According to LDA, Hf2Ir2BiSb [P-4m2] has a mixing energy relative to HfIrSb and HfIrBi in the F-43m structure of 2.663 meV per atom.